Computed values

| Formula | Case | Method | Remark | Result |
|---|---|---|---|---|
| Si(100)-(2×1), with one H on each dimer atom | surface Si atom (bonded to 3 Si, and to Al of the adsorbate; 0.1 Å above the adsorbate-free surface's top heavy atom) beside the adsorbed product of the step Si-H* + AlEt3 → Si-AlEt2* + C2H6, coverage 0.85 per nm² | r2SCAN+rVV10 | the product may have lower forms | shortest Si-Si bond distance 2.36 Å; max. Si-Si bond distance 2.42 Å; surface–adsorbate Si–Al bond length 2.46 Å |
| bare C54-TiSi2(001) | surface Si atom (bonded to 2 Si and 4 Ti, and to N of the adsorbate; level with the adsorbate-free surface's top heavy atom) beside intact adsorbed pyridine, coverage 0.64 per nm² | r2SCAN+rVV10 | the thin slab distorts; the surface is metastable, as it has a lower form | shortest Si-Si bond distance 2.51 Å; max. Si-Si bond distance 2.56 Å; distance from Si to its nearest bonded Ti neighbour 2.56 Å; Si-Ti bond length (max) 2.92 Å; surface–adsorbate Si–N bond length 1.95 Å |